Simulation summary

We ran r2SCAN+rVV10 on H2O2 on α-cristobalite SiO2 (101) with 4.9 CH3 groups bonded to Si per square nanometre (molecularly adsorbed at 0.61 per nm²) and found that its deformation energy of the substrate is 0.05 eV, its E_def(adsorbate) is 0.05 eV, its interaction energy of the deformed adsorbate and surface is -0.59 eV, its nonlocal vdW term of the adsorption energy is -0.16 eV, its ΔZPE of adsorption is 0.06 eV and its maximum harmonic frequency of the adsorbate is 3673 cm^-1.
We ran RPBE on rescaled rev-vdW-DF2 geometries on Ni/Si-terminated NiSi(111) with one Si atom in the outermost plane replaced by C (indexed with b < a < c, C off-site after relaxation) (remark: the same calculation in rev-vdW-DF2 missed its lab check on pure metals) and found that its substitutional incorporation energy (C supplied by gaseous CH4 minus 2 H2, displaced Si going to crystalline Si) is 3.54 eV and its solute segregation energy (zero at the corresponding site 4.9 Å deep, negative where this site is more stable) is -1.09 eV.
We ran r2SCAN+rVV10 on monoclinic P21/c HfO2 with 18.8% cation-site Y doping and 4.69% of O sites vacant for charge compensation (σ = 0, single SQS configuration, Hf26Y6O61) and found that its one third of the trace of the static dielectric tensor at fixed strain is 16.6, its minimum principal value of the static relative permittivity tensor at fixed strain is 14.8, its intermediate principal clamped static permittivity ε^S is 17.1 and its ε_max^S (static, largest principal value) is 18.0.
We ran ωB97M-V/SMD//B3LYP-D4 with no outer waters on [YF2(OH)(H2O)4] (solvent: water) (capped octahedral, singlet) and found that its Y–F Wiberg bond index is 0.56, its WBI(Y–OH) is 0.59, its lowest Y–O(H2O) WBI is 0.24 and its maximum yttrium–water bond order (Wiberg) is 0.26.